Compound & Space group & Theory & Remark & Result \\
\hline
Zr3Ir3SiB2 & P-62m & r2SCAN meta-GGA & - & density 11.53 g/cc; energy relative to competing phases 98 meV atom⁻¹; cohesive energy 7.12 eV per atom; electronic density of states at the Fermi level N(EF) 0.41 per eV per atom \\
LaSm2Co & Pnma, no. 62 & r2SCAN meta-GGA & 4f moments left out & maximum local moment m_max 0.07 μB; spontaneous magnetization 0.03 T; absolute DOS spin polarization at EF 32 % \\